Calculated properties

| compound | space group | system | theory | remark | result |
|---|---|---|---|---|---|
| Ti3NbN4 | P4/mmm | - | PBEsol | - | near-Fermi-level density of states (DOS, window half-width ≈ 0.2 eV) 0.423 states/eV per atom |
| SnSi4C | P3m1, #156 | biaxially strained by +0.8% in the (0001) plane | r2SCAN | doubtful | near-Fermi-level density of states (DOS, window half-width ≈ 0.2 eV) 0.144 states/eV per atom |
| CuSe | P42/mmc, #131 | - | LDA | - | near-Fermi-level density of states (DOS, window half-width ≈ 0.2 eV) 0.325 states/eV per atom; mean carrier speed at the Fermi energy 7.855 10⁵ m/s |
| Pr2O3 | P-3m1 | - | PBEsol | - | near-Fermi-level density of states (DOS, window half-width ≈ 0.2 eV) 2.253 states/eV per atom; spin polarization near the Fermi level 100 %; maximum site-projected spin moment 1.857 Bohr magnetons |
| IrTe2 | P-3m1, #164 | biaxially strained by -1.5% in the (11-20) plane | PBE+D3(BJ) | - | near-Fermi-level density of states (DOS, window half-width ≈ 0.2 eV) 0.554 states/eV per atom; mean carrier speed at the Fermi energy 6.182 10⁵ m/s; energy difference ΔE with respect to the unstrained lattice 3.788 meV/atom; mean in-plane normal stress in the tension-positive convention -1.780 GPa |
| MgLa2BiO6 | R-3, #148 | at 12 gigapascals | PW91 | - | near-Fermi-level density of states (DOS, window half-width ≈ 0.2 eV) 0.436 states/eV per atom |
| Zr5Al2C3 | R-3m | - | PBEsol | - | near-Fermi-level density of states (DOS, window half-width ≈ 0.2 eV) 0.288 states/eV per atom; Hill shear modulus 105.0 GPa; polycrystalline Young's modulus (Hill) 253.2 GPa; stiffness matrix element C11 302.4 GPa; stiffness matrix element C12 75.24 GPa; stiffness matrix element C13 72.88 GPa |
| NaBaNbBiO6 | F-43m, #216 | - | revPBE | - | near-Fermi-level density of states (DOS, window half-width ≈ 0.2 eV) 0.178 states/eV per atom |
| ZrHfSiGe | Pmm2, #25 | - | PBE | - | near-Fermi-level density of states (DOS, window half-width ≈ 0.2 eV) 0.417 states/eV per atom |
| NbWS2Te2 | P-6m2, #187 | strained +5.4% in shear between [11-20] and [1-100] | SCAN | - | near-Fermi-level density of states (DOS, window half-width ≈ 0.2 eV) 0.582 states/eV per atom |
| CoCu | Pm-3m, #221 | - | PBE | - | near-Fermi-level density of states (DOS, window half-width ≈ 0.2 eV) 0.832 states/eV per atom; mean carrier speed at the Fermi energy 3.252 10⁵ m/s; spin polarization near the Fermi level -68.05 %; maximum site-projected spin moment 1.459 Bohr magnetons |
| rock-salt YSe | Fm-3m | -2.4% biaxial strain in the (001) plane | PBEsol | - | near-Fermi-level density of states (DOS, window half-width ≈ 0.2 eV) 0.461 states/eV per atom; mean carrier speed at the Fermi energy 8.768 10⁵ m/s; energy difference ΔE with respect to the unstrained lattice 21.30 meV/atom; mean in-plane normal stress in the tension-positive convention -6.609 GPa |